AlTeS (P21/c), +1.5% shear strain between [010] and [001] by BEEF-vdW (remark: doubtful) -> electronic density of states near the Fermi level (within about 0.4 eV) 0.211 states/eV per atom
WVRe2Te8 (Imm2) by r²SCAN+rVV10 (remark: doubtful: the average over energy may be far from the value at the Fermi level itself, and can even change the other way) -> electronic density of states near the Fermi level (within about 0.4 eV) 0.569 states/eV per atom
MnPtTe (R3m) by LDA -> electronic density of states near the Fermi level (within about 0.4 eV) 0.386 states/eV per atom, largest single-site spin moment (m_max) 3.870 μB
AlNb2TiC2 (P63/mmc, #194), +2.25% [1-100]/[0001] shear strain by r2SCAN -> electronic density of states near the Fermi level (within about 0.4 eV) 0.289 states/eV per atom, ΔE vs. the undeformed cell 3.196 meV atom⁻¹, shear stress τ 3.474 GPa
Fe2Pt5Zn (I4/mmm), spins alternating (001) planes by HSE06 -> electronic density of states near the Fermi level (within about 0.4 eV) 0.374 states/eV per atom, largest single-site spin moment (m_max) 3.636 μB
CoAl7MoRu2 (Cm, #8) by vdW-DF2 -> electronic density of states near the Fermi level (within about 0.4 eV) 0.528 states/eV per atom, DOS spin polarization near E_F -30.87 %, largest single-site spin moment (m_max) 1.173 μB
Al3Mn4Hf2 (P-3m1, #164), NSP calculation by LDA -> electronic density of states near the Fermi level (within about 0.4 eV) 1.253 states/eV per atom
YB12 (Fm-3m, #225) by r2SCAN -> electronic density of states near the Fermi level (within about 0.4 eV) 0.073 states/eV per atom, Hill shear modulus 215.3 GPa, Hill Young's modulus E_H 488.8 GPa, elastic constant C11 446.4 GPa, elastic constant C12 111.7 GPa, elastic constant C44 254.9 GPa